Calculated properties

Crystal	Symmetry	Case	Theory	Remark	Result
PdAu3Al	C2/m	(110) surface, 11.4 Å film	BEEF-vdW	-	DOS near E_F (about ±0.2 eV) 0.311 states/eV per atom
Ir4 Mo5 Rh1	P4/mmm	(110)-oriented surface, 7.7 Å thick film	DFT-r2SCAN	-	DOS near E_F (about ±0.2 eV) 0.949 states/eV per atom
Rh3 W2 Zn1	P4/mmm	(110)-oriented surface, 5.9 Å thick film	r2SCAN+SOC	-	DOS near E_F (about ±0.2 eV) 0.759 states/eV per atom
NiCu2Al	R3m	-	HISS	-	DOS near E_F (about ±0.2 eV) 0.229 states/eV per atom; ⟨v_F⟩ 9.610 10⁵ m/s
RuRh3	Pm-3m	(311) surface, 9.1 Å film	DFT-r2SCAN	-	DOS near E_F (about ±0.2 eV) 1.480 states/eV per atom
Ge1 Sc6 Te5	C2/m	(010)-oriented surface, 18.3 Å thick film	DFT-r2SCAN	-	DOS near E_F (about ±0.2 eV) 0.658 states/eV per atom
Ag1 In1 La1 Sr1	F-43m	(110)-oriented surface, 5.5 Å thick film	r2SCAN+SOC	-	DOS near E_F (about ±0.2 eV) 0.893 states/eV per atom
Hf1 N5 Nb1 Zr3	I4mm	(110)-oriented surface, 6.8 Å thick film	DFT-r2SCAN	doubtful: the cells may differ in a second way, such as a distortion that only some of them made, so their differences needn't come from the stated change	DOS near E_F (about ±0.2 eV) 0.303 states/eV per atom
Rh1 Ta2 Zr2	I4/mmm	(101)-oriented surface, 9.7 Å thick film	DFT-r2SCAN	-	DOS near E_F (about ±0.2 eV) 0.877 states/eV per atom
Mg1 Ni1 Sc1	P4/mmm	(110)-oriented surface, 6.7 Å thick film	DFT-HSE06	-	DOS near E_F (about ±0.2 eV) 0.501 states/eV per atom
In1 La2	Pnma	(001)-oriented surface, 9.8 Å thick film	TM	-	DOS near E_F (about ±0.2 eV) 1.276 states/eV per atom
NbS2	P-6m2	sheet, 3 layers	r2SCAN+rVV10	-	DOS near E_F (about ±0.2 eV) 0.895 states/eV per atom
Au2 Mg1 Y1	P4/mmm	(110)-oriented surface, 9.6 Å thick film	DFT-r2SCAN	doubtful	DOS near E_F (about ±0.2 eV) 0.610 states/eV per atom
Al6 Fe5	Immm	(001)-oriented surface, 17.7 Å thick film	optB86b-vdW	-	DOS near E_F (about ±0.2 eV) 0.770 states/eV per atom; spin polarization around the Fermi energy -38.19 %; largest local spin magnetic moment μ_spin 1.941 Bohr magnetons
Hf1 Mo1 Pd1 Ti1	P4mm	(110)-oriented surface, 6.8 Å thick film	DFT-r2SCAN	-	DOS near E_F (about ±0.2 eV) 0.961 states/eV per atom
Mo3 Ta1 Ti2	P4mm	(110)-oriented surface, 6.7 Å thick film	r2SCAN+SOC	-	DOS near E_F (about ±0.2 eV) 0.918 states/eV per atom